{"formula": "La3GeS2", "sg": "Immm", "case": "(001) facet, 12.5 Å thin film", "xc": "DFT (PBEsol)", "surface energy [J/m2]": 0.92}
{"formula": "PtHg", "sg": "P4/mmm", "case": "(110) surface, 8.4 Å film", "xc": "SG4", "remark": "doubtful: it includes the strain energy of another functional's geometry", "surface energy [J/m2]": 1.17}
{"formula": "Ag2Al", "sg": "Cm", "case": "(010) surface, 7.3 Å film", "xc": "DFT (r2SCAN)", "surface energy [J/m2]": 1.06}
{"formula": "CdYCsBr6", "sg": "P312", "case": "(11-20) facet, 14.3 Å thin film", "xc": "hybrid DFT (HSE06)", "surface energy [J/m2]": 0.13}
{"formula": "TaCoNiAl", "sg": "F-43m", "case": "(110) surface, 6.3 Å film", "xc": "DFT (PBEsol)", "surface energy [J/m2]": 2.21}
{"formula": "MoSi3C4", "sg": "Cm", "case": "(010) facet, 7.7 Å thin film", "xc": "DFT (LDA)", "remark": "doubtful: it includes the strain energy of another functional's geometry", "surface energy [J/m2]": 2.35}
{"formula": "Ta4W3Mo4", "sg": "C2/m", "case": "(110) surface, 13.3 Å film", "xc": "hybrid DFT (HSE06)", "remark": "doubtful: it includes the strain energy of another functional's geometry", "surface energy [J/m2]": 3.35}
{"formula": "In2Cu2AgNi", "sg": "P3m1", "case": "(11-20) facet, 8.8 Å thin film", "xc": "PET-OMat-S (machine-learned potential)", "surface energy [J/m2]": 0.83}
{"formula": "NbTa2C3", "sg": "P-3m1", "case": "(10-10) facet, 5.4 Å thin film", "xc": "MS1", "remark": "doubtful: it includes the strain energy of another functional's geometry", "surface energy [J/m2]": 3.20}
{"formula": "CdMg2S2Se", "sg": "Cmc2_1", "case": "(010) facet, 7.1 Å thin film", "xc": "MACE-MPA-0 (machine-learned potential)", "surface energy [J/m2]": 0.39}
{"formula": "CaAu4Cd2", "sg": "I4/mmm", "case": "(100) surface, 10.6 Å film", "xc": "PET-MAD-S 1.6 (machine-learned potential)", "surface energy [J/m2]": 1.06}
{"formula": "PtRu4Sc5", "sg": "P4/mmm", "case": "(101) facet, 12.5 Å thin film", "xc": "DFT (PBEsol)", "surface energy [J/m2]": 2.38}
{"formula": "RhTaP", "sg": "Pnma", "case": "(001) facet, 3.6 Å thin film", "xc": "r²SCAN+D3(BJ)-ATM", "surface energy [J/m2]": 2.50}
{"formula": "SrLaNiO4", "sg": "I4mm", "case": "(100) surface, 7.6 Å film", "xc": "DFT (PBEsol)", "remark": "doubtful", "surface energy [J/m2]": 1.12}
{"formula": "CsSbF4", "sg": "C2", "case": "(100) facet, 11.3 Å thin film", "xc": "SevenNet-0+D3(BJ) (machine-learned potential)", "surface energy [J/m2]": 0.21}
{"formula": "Y2CaSe4", "sg": "Imma", "case": "(110) facet, 14.5 Å thin film", "xc": "r²SCAN+rVV10", "surface energy [J/m2]": 0.56}